Computed values

Task: estimate the r2SCAN result for Zn$_{2}$SrO$_{3}$ (Immm, No. 71) (at 300 kelvin).
Answer: frequency below which heat is carried in 100 nm grains (50%) 94 cm-1 and frequency below which heat is carried in 100 nm grains (90%) 296 cm-1